Calculated properties

Ca1 Cd2 Cu9 (space group P4/mbm, no. 127), r2SCAN structure | PBEsol + Boltzmann transport with a constant mean free path (remark: the same calculation in r2SCAN missed its lab check) | ordinary RH (B ∥ a, B → 0, 295 K): -0.619 ×10⁻¹⁰ m³/C | weak-field ordinary Hall constant at 295 K for a c-axis field (positive if hole-like): -1.84 ×10⁻¹⁰ m³/C | orientationally averaged weak-field ordinary Hall coefficient at 295 K: -1.03 ×10⁻¹⁰ m³/C